According to PBE, breithauptite (NiSb) (P63/mmc) has a density of states within about 0.2 eV of the Fermi level of 0.514 states/eV per atom and a mean Fermi velocity of 6.636 10⁵ m/s.